Simulation summary

PBEsol ΔSCF on r²SCAN+rVV10 geometries predicts that a surface Co atom (bonded to 9 Co, and to 2 F of the adsorbate; 0.2 Å above the adsorbate-free surface's top heavy atom; one of 2 alike) beside the adsorbed product of the step MoF6 → MoF5* + F* on bare Co(0001) (coverage 1.19 per nm²) (remark: its lab check passed, but had no case like this; the product may have lower forms; about the mean of a spin-split line) has a Co 2p3/2 core-level shift with respect to the substrate line of -0.25 eV.